| formula | symmetry | functional | remark | energy of mixing from Ca4PBiBr2 and Ca4PBiCl2 in the P2/m structure [meV/atom] |
|---|---|---|---|---|
| Ca4PBiBrCl | P2/m, no. 10 | LDA | doubtful: the cell and its end members may not have kept one structure | 12.79 |